[r2SCAN+rVV10] wurtzite Al0.75Sc0.25N with Hf on 6.25% of the cation sites and compensating vacancies on 2.08% of the cation sites, stress-free, one quasi-random Al32Sc12Hf3N48 cell (remark: this method missed its lab check): ordinary component of the high-frequency dielectric tensor, E ⊥ c = 4.99, ε∞ (E ∥ c) = 5.28
[LDA] wz-ZnO:Na,In with 8.33% Na and 8.33% In as percentages of all cation sites, cell and ions relaxed to zero stress, single Zn40Na4In4O48 SQS cell (remark: the same calculation in r2SCAN+rVV10 missed its lab check; the gap is narrow, which makes responses unsure): ordinary component of the high-frequency dielectric tensor, E ⊥ c = 5.47, ε∞ (E ∥ c) = 5.45
[r2SCAN+rVV10] wurtzite Zn0.67Mg0.33O with 16.7% Be on the cation sublattice, cell and ions relaxed to zero stress, single Zn24Mg16Be8O48 SQS cell (remark: this method missed its lab check): ordinary component of the high-frequency dielectric tensor, E ⊥ c = 3.47, ε∞ (E ∥ c) = 3.54
[LDA] wurtzite Al0.67Sc0.33N with 8.33% B on the cation sublattice, (0001) thin film under 0% biaxial strain, one quasirandom Al28Sc16B4N48 supercell (remark: the same calculation in r2SCAN+rVV10 missed its lab check): ordinary component of the high-frequency dielectric tensor, E ⊥ c = 5.56, ε∞ (E ∥ c) = 5.86